Calculated properties

According to DFT-r2SCAN, hexagonal AgGeYb in P-62m, hexagonal has an electrons per atom (filled shells, Yb 5d) of 2.0, a band centre from the Fermi level (filled shells, Yb 5d) of -3.16 eV, an electrons per atom (filled shells, Yb 4f) of 13.6, a band centre from the Fermi level (filled shells, Yb 4f) of -0.72 eV, an electrons per atom (filled shells, Ag 4d) of 9.7 and a band centre from the Fermi level (filled shells, Ag 4d) of -4.93 eV.